Computed values

Compound  Symmetry  Case  Method  Result
TiMo₄Al  C2/m  uniaxially strained by +1.5% along [001], zero transverse strain  PET-OMat-S (machine-learned potential)  total energy per atom referenced to zero strain 3.284 meV atom⁻¹; applied uniaxial stress (σ > 0 for tension) 4.396 GPa
Ba₂Mo₂PO₅  P4/mmm  -  DFT-LDA  N(E) within ~0.2 eV of EF 0.261 states/eV per atom
CaSr₂PdO₅  Immm  -  DFT (PBEsol)  N(E) within ~0.2 eV of EF 0.272 states/eV per atom
RuGa₂  Fddd  -  SCAN  volume per atom 13.8 Å^3/atom